[DFT (PBE)] orthorhombic C1 Nb2 Si1 [Pmmn]: a-axis lattice constant = 3.120 angstrom, length of lattice vector b = 4.780 angstrom, lattice parameter c = 7.638 angstrom, crystal density = 6.587 g/cm³, average distance from each atom to its closest neighbor = 2.249 angstrom, smallest first-neighbour distance of niobium = 2.121 angstrom